First-principles data

Calculations on a polar o-phase (Pca21) HfO<sub>2</sub> (011) film with 8 layers of metal ions and vacuum on both sides (P ∥ c, 1 × (O → 2 F) per face, 37 Å² cell) with r²SCAN+rVV10 (remark: not checked against measurements; the bare film is only metastable; it may have no barrier to the lower form; only metastable) yield an ionisation energy change ΔIE from the bare film (bulk band-edge reference, two-face average) of 1.85 eV.